DFT results

Compound & System & Method & Remark & Result \\
\hline
magnesium oxide & H interstitial, defect charge +1, carrier-phonon scattering not included & PBEsol (partly with r2SCAN force constants) + T-matrix and Boltzmann transport & the same calculation in r2SCAN missed its lab check on dopants that give free carriers; the defect's scattering is probably a little low & lattice thermal conductivity at 300 K for a defect concentration of 1 × 10¹⁷ cm⁻³ 54.2 W m⁻¹ K⁻¹; κ$_{ph}$ (T = 300 K, n$_{def}$ = 1 × 10¹⁸ cm⁻³) 54.0 W m⁻¹ K⁻¹; phononic thermal conductivity at 300 K with 1 × 10¹⁹ defects per cubic centimetre 52.5 W m⁻¹ K⁻¹; lattice thermal conductivity κ$_L$ (300 K, 1e20 defects/cm³) 42.5 W m⁻¹ K⁻¹; lattice thermal conductivity κ$_L$ (300 K, 1e21 defects/cm³) 20.9 W m⁻¹ K⁻¹ \\
the reactant complex of the gas-phase oxygen transfer MoOCl3 + CO → MoCl3 + CO2 & doublet & r2SCAN-D4//ωB97X-D3(BJ) & not checked against measurements & relative enthalpy at 298 K (vs. separated reactants) -54.0 kJ/mol \\